| formula | system | functional | remark | result |
|---|---|---|---|---|
| HfO2(-111) (monoclinic, hydroxylated, 2.3 terminal OH nm⁻² + 2.3 bridging OH nm⁻²) | C atom (bonded to 2 H, N and C; one of 4 alike) of intact adsorbed SiH2(NEt2)2, adsorption density 0.57 nm⁻² | r2SCAN on r2SCAN+rVV10 geometries | - | net Bader charge of the carbon atom in the ground state 0.35 e; final-state partial charge on C from Bader analysis, including the charge of the core hole -0.78 e; Bader electrons gained by the adsorbate upon core-hole creation (overestimates the charge transfer) 0.15; initial-state C 1s CLS range over like atoms (max − min) 0.57 eV |
| hydroxylated α-cristobalite SiO2(101) (single silanols, 4.9 OH/nm²) | band of the bend of OH bonded to Hf and Si (one mode per cell) at the reacting site before the step O-HfBr3* + NH3 → O-HfBr2(NH2)* + HBr (earlier: HfBr4 binds at O-H and loses Br as HBr), 1.6 nm² per periodic cell | DFT-PBEsol | not checked against measurements; rough, from few k-points | IR intensity per cell summed over both in-plane directions 90 km/mol |